When [Ru(NH2OH)2(OH)(H2O)3]²⁺(aq) (octahedral, doublet, ligand bound by 2 amine N, protonated at O on N ×2; ligand, in any protonation state: hydroxylamine) is calculated with ωB97M-V/SMD//B3LYP-D4 with no outer waters, the HOMO level is -9.705 eV, the LUMO energy level (E_LUMO, potentially a diffuse state) is -0.935 eV, the continuum solvation energy is -929.3 kJ/mol and the μ about the COM is 10.10 D. When aqueous [Pt(C2H7NO)(H2O)2]²⁺ (square planar, singlet, ligand bound by 1 alcohol OH and 1 amine N, protonated at coordinated alcohol O; ligand, in any protonation state: ethanolamine) is calculated with ωB97M-V/SMD//B3LYP-D4 with no outer waters, the HOMO level is -10.088 eV, the LUMO energy level (E_LUMO, potentially a diffuse state) is 0.316 eV, the continuum solvation energy is -888.5 kJ/mol and the μ about the COM is 3.61 D.